Computed values

Cu2SnS2 (P-3m1) by DFT-r2SCAN => electron density-of-states effective mass 0.147 m_e, electron effective mass in the lightest direction 0.13 m_e, largest principal value of the conduction-band effective mass tensor 0.265 m_e, vertical energy gap from the conduction band edge to the next band up 1.91 eV, valence-band DOS effective mass 1.043 m_e, minimum eigenvalue of the hole effective-mass tensor 0.313 m_e
chalcopyrite ZnSiAs2 (No. 122) by r2SCAN+D4 => electron density-of-states effective mass 0.62 m_e, closest approach in energy of the next band to the lowest conduction band in the vicinity of the CBM 0.17 eV, electron effective mass in the lightest direction 0.30 m_e, largest principal value of the conduction-band effective mass tensor 0.53 m_e, vertical energy gap from the conduction band edge to the next band up 0.34 eV, valence-band DOS effective mass 0.40 m_e
LuI2Br (No. 12) by r2SCAN+rVV10 => electron density-of-states effective mass 2.17 m_e, electron effective mass in the lightest direction 0.76 m_e, largest principal value of the conduction-band effective mass tensor 1.69 m_e, vertical energy gap from the conduction band edge to the next band up 0.43 eV, valence-band DOS effective mass 1.10 m_e, minimum eigenvalue of the hole effective-mass tensor 0.56 m_e
2H-MoSe2 by r2SCAN+D4 => electron density-of-states effective mass 2.85 m_e, closest approach in energy of the next band to the lowest conduction band in the vicinity of the CBM 0.00 eV, electron effective mass in the lightest direction 0.58 m_e, largest principal value of the conduction-band effective mass tensor 6.72 m_e, vertical energy gap from the conduction band edge to the next band up 0.03 eV, valence-band DOS effective mass 0.92 m_e; vs experimental value: MoSe2 (P63/mmc): electron mass = 0.8 m_e (monolayer)
K2RhGaH6 (potassium rhodium gallium hydride) (No. 225) by DFT-r2SCAN => electron density-of-states effective mass 4.61 m_e, electron effective mass in the lightest direction 0.28 m_e, largest principal value of the conduction-band effective mass tensor 0.28 m_e, vertical energy gap from the conduction band edge to the next band up 1.13 eV, valence-band DOS effective mass 0.35 m_e, minimum eigenvalue of the hole effective-mass tensor 0.11 m_e
TiIrBi intermetallic (No. 216) by r2SCAN+rVV10 => electron density-of-states effective mass 0.57 m_e, electron effective mass in the lightest direction 0.52 m_e, largest principal value of the conduction-band effective mass tensor 0.52 m_e, vertical energy gap from the conduction band edge to the next band up 1.11 eV, valence-band DOS effective mass 2.76 m_e, minimum eigenvalue of the hole effective-mass tensor 0.88 m_e
Tl2FeBrF4 (P4/mmm) by DFT-r2SCAN => electron density-of-states effective mass 24.28 m_e, electron effective mass in the lightest direction 32.49 m_e, vertical energy gap from the conduction band edge to the next band up 0.19 eV, valence-band DOS effective mass 4.98 m_e, minimum eigenvalue of the hole effective-mass tensor 0.90 m_e, energy separation between the highest and second-highest valence bands at the VBM k-point 0.00 eV
Rb2AgInBr6 (Fm-3m) by r2SCAN+rVV10 => electron density-of-states effective mass 0.21 m_e, electron effective mass in the lightest direction 0.21 m_e, largest principal value of the conduction-band effective mass tensor 0.21 m_e, vertical energy gap from the conduction band edge to the next band up 3.72 eV, valence-band DOS effective mass 3.87 m_e, minimum eigenvalue of the hole effective-mass tensor 0.62 m_e
In4Te4SeS (No. 7) by r2SCAN+rVV10 => electron density-of-states effective mass 0.17 m_e, electron effective mass in the lightest direction 0.17 m_e, largest principal value of the conduction-band effective mass tensor 0.19 m_e, vertical energy gap from the conduction band edge to the next band up 0.19 eV, valence-band DOS effective mass 1.06 m_e, minimum eigenvalue of the hole effective-mass tensor 0.40 m_e
GaSe (P-3m1) by r2SCAN+D4 => electron density-of-states effective mass 0.15 m_e, closest approach in energy of the next band to the lowest conduction band in the vicinity of the CBM 1.26 eV, electron effective mass in the lightest direction 0.14 m_e, largest principal value of the conduction-band effective mass tensor 0.19 m_e, vertical energy gap from the conduction band edge to the next band up 1.36 eV, valence-band DOS effective mass 0.72 m_e; vs experimental value: GaSe (phase not stated): electron mass = 1.6 m_e (along c)
Ca3SbN (No. 194) by DFT-r2SCAN => electron density-of-states effective mass 0.80 m_e, electron effective mass in the lightest direction 0.44 m_e, largest principal value of the conduction-band effective mass tensor 0.61 m_e, vertical energy gap from the conduction band edge to the next band up 0.00 eV, valence-band DOS effective mass 0.31 m_e, minimum eigenvalue of the hole effective-mass tensor 0.21 m_e
NaMn2AuP2 (sodium manganese gold phosphide) (No. 107) by r2SCAN+rVV10 => electron density-of-states effective mass 1.96 m_e, electron effective mass in the lightest direction 0.54 m_e, largest principal value of the conduction-band effective mass tensor 23.54 m_e, vertical energy gap from the conduction band edge to the next band up 1.17 eV, valence-band DOS effective mass 0.67 m_e, minimum eigenvalue of the hole effective-mass tensor 0.27 m_e
GaAlSe2 (R3m) by r2SCAN+rVV10 => electron density-of-states effective mass 2.12 m_e, electron effective mass in the lightest direction 0.41 m_e, largest principal value of the conduction-band effective mass tensor 0.87 m_e, vertical energy gap from the conduction band edge to the next band up 1.09 eV, valence-band DOS effective mass 0.96 m_e, minimum eigenvalue of the hole effective-mass tensor 0.18 m_e
Mn3GeTe4 (No. 166) by r2SCAN+rVV10 => electron density-of-states effective mass 2.65 m_e, electron effective mass in the lightest direction 0.71 m_e, largest principal value of the conduction-band effective mass tensor 4.88 m_e, vertical energy gap from the conduction band edge to the next band up 0.08 eV, valence-band DOS effective mass 1.14 m_e, minimum eigenvalue of the hole effective-mass tensor 0.36 m_e
HgSi2O4 (No. 74) by DFT-r2SCAN => electron density-of-states effective mass 2.03 m_e, electron effective mass in the lightest direction 0.47 m_e, largest principal value of the conduction-band effective mass tensor 1.32 m_e, vertical energy gap from the conduction band edge to the next band up 1.23 eV, valence-band DOS effective mass 3.35 m_e, minimum eigenvalue of the hole effective-mass tensor 0.84 m_e
InGaHfS5 (P-3m1) by r2SCAN+rVV10 => electron density-of-states effective mass 0.39 m_e, electron effective mass in the lightest direction 0.22 m_e, largest principal value of the conduction-band effective mass tensor 11.32 m_e, vertical energy gap from the conduction band edge to the next band up 0.32 eV, valence-band DOS effective mass 5.21 m_e, minimum eigenvalue of the hole effective-mass tensor 1.71 m_e
CuCrO2 (copper chromium oxide) (No. 141) by r2SCAN+U => electron density-of-states effective mass 2.15 m_e, closest approach in energy of the next band to the lowest conduction band in the vicinity of the CBM 0.16 eV, electron effective mass in the lightest direction 1.11 m_e, largest principal value of the conduction-band effective mass tensor 2.17 m_e, vertical energy gap from the conduction band edge to the next band up 0.41 eV, valence-band DOS effective mass 10.67 m_e
beta-Ca3N2 by DFT-r2SCAN => electron density-of-states effective mass 0.31 m_e, electron effective mass in the lightest direction 0.22 m_e, largest principal value of the conduction-band effective mass tensor 0.38 m_e, vertical energy gap from the conduction band edge to the next band up 2.11 eV, valence-band DOS effective mass 8.22 m_e, minimum eigenvalue of the hole effective-mass tensor 2.12 m_e
NaInTe2 (sodium indium telluride) (No. 140) by r2SCAN+rVV10 => electron density-of-states effective mass 0.25 m_e, electron effective mass in the lightest direction 0.23 m_e, largest principal value of the conduction-band effective mass tensor 0.27 m_e, vertical energy gap from the conduction band edge to the next band up 2.44 eV, valence-band DOS effective mass 1.74 m_e, minimum eigenvalue of the hole effective-mass tensor 0.47 m_e
MgMnBr6 (magnesium manganese bromide) (No. 148) by r2SCAN+rVV10 => electron density-of-states effective mass 3.76 m_e, electron effective mass in the lightest direction 1.25 m_e, largest principal value of the conduction-band effective mass tensor 2.09 m_e, vertical energy gap from the conduction band edge to the next band up 0.31 eV, valence-band DOS effective mass 1.23 m_e, minimum eigenvalue of the hole effective-mass tensor 0.51 m_e
Hg3CdAs2I2 (No. 26) by r2SCAN+rVV10 => electron density-of-states effective mass 0.18 m_e, electron effective mass in the lightest direction 0.08 m_e, largest principal value of the conduction-band effective mass tensor 0.29 m_e, vertical energy gap from the conduction band edge to the next band up 1.05 eV, valence-band DOS effective mass 2.68 m_e, minimum eigenvalue of the hole effective-mass tensor 0.24 m_e
Sn2SiS4 (P2/c) by r2SCAN+rVV10 => electron density-of-states effective mass 1.06 m_e, electron effective mass in the lightest direction 0.42 m_e, largest principal value of the conduction-band effective mass tensor 1.33 m_e, vertical energy gap from the conduction band edge to the next band up 0.71 eV, valence-band DOS effective mass 1.25 m_e, minimum eigenvalue of the hole effective-mass tensor 0.18 m_e
Li4Ba3Si2N6 (No. 12) by DFT-r2SCAN => electron density-of-states effective mass 2.09 m_e, electron effective mass in the lightest direction 0.36 m_e, largest principal value of the conduction-band effective mass tensor 11.23 m_e, vertical energy gap from the conduction band edge to the next band up 1.33 eV, valence-band DOS effective mass 2.73 m_e, minimum eigenvalue of the hole effective-mass tensor 0.93 m_e
chalcostibite-type CuSbSe2 by r2SCAN+D4 => electron density-of-states effective mass 1.52 m_e, closest approach in energy of the next band to the lowest conduction band in the vicinity of the CBM 0.00 eV, electron effective mass in the lightest direction 0.38 m_e, largest principal value of the conduction-band effective mass tensor 0.81 m_e, vertical energy gap from the conduction band edge to the next band up 0.00 eV, valence-band DOS effective mass 3.28 m_e
SrPbMgS4 (I-4) by DFT-r2SCAN => electron density-of-states effective mass 0.85 m_e, electron effective mass in the lightest direction 0.80 m_e, largest principal value of the conduction-band effective mass tensor 1.04 m_e, vertical energy gap from the conduction band edge to the next band up 2.92 eV, valence-band DOS effective mass 1.47 m_e, minimum eigenvalue of the hole effective-mass tensor 1.04 m_e
SbSeBr (No. 62) by DFT-r2SCAN => electron density-of-states effective mass 1.01 m_e, electron effective mass in the lightest direction 0.24 m_e, largest principal value of the conduction-band effective mass tensor 0.60 m_e, vertical energy gap from the conduction band edge to the next band up 0.43 eV, valence-band DOS effective mass 1.32 m_e, minimum eigenvalue of the hole effective-mass tensor 0.62 m_e
Cu2FeGaTe4 (copper iron gallium telluride) (No. 115) by r2SCAN+rVV10 => electron density-of-states effective mass 2.13 m_e, electron effective mass in the lightest direction 0.73 m_e, largest principal value of the conduction-band effective mass tensor 4.20 m_e, vertical energy gap from the conduction band edge to the next band up 0.13 eV, valence-band DOS effective mass 3.67 m_e, minimum eigenvalue of the hole effective-mass tensor 0.59 m_e
BaCu2SnSe4 (barium copper tin selenide) (No. 40) by DFT-r2SCAN => electron density-of-states effective mass 0.20 m_e, electron effective mass in the lightest direction 0.14 m_e, largest principal value of the conduction-band effective mass tensor 0.34 m_e, vertical energy gap from the conduction band edge to the next band up 0.75 eV, valence-band DOS effective mass 2.75 m_e, minimum eigenvalue of the hole effective-mass tensor 0.66 m_e
BiCdO2Br (No. 63) by r2SCAN+D4 => electron density-of-states effective mass 0.61 m_e, closest approach in energy of the next band to the lowest conduction band in the vicinity of the CBM 0.95 eV, electron effective mass in the lightest direction 0.38 m_e, largest principal value of the conduction-band effective mass tensor 1.35 m_e, vertical energy gap from the conduction band edge to the next band up 1.06 eV, valence-band DOS effective mass 4.50 m_e
Cs2AgBiBr6 double perovskite by r2SCAN+rVV10 => electron density-of-states effective mass 0.75 m_e, electron effective mass in the lightest direction 0.30 m_e, largest principal value of the conduction-band effective mass tensor 0.30 m_e, vertical energy gap from the conduction band edge to the next band up 2.31 eV, valence-band DOS effective mass 1.09 m_e, minimum eigenvalue of the hole effective-mass tensor 0.41 m_e
Na2MgSn intermetallic (No. 194) by r2SCAN+rVV10 => electron density-of-states effective mass 0.40 m_e, electron effective mass in the lightest direction 0.23 m_e, largest principal value of the conduction-band effective mass tensor 0.34 m_e, vertical energy gap from the conduction band edge to the next band up 3.06 eV, valence-band DOS effective mass 2.39 m_e, minimum eigenvalue of the hole effective-mass tensor 0.35 m_e
In3P2SCl (No. 31) by r2SCAN+rVV10 => electron density-of-states effective mass 0.19 m_e, electron effective mass in the lightest direction 0.15 m_e, largest principal value of the conduction-band effective mass tensor 0.28 m_e, vertical energy gap from the conduction band edge to the next band up 0.88 eV, valence-band DOS effective mass 0.85 m_e, minimum eigenvalue of the hole effective-mass tensor 0.15 m_e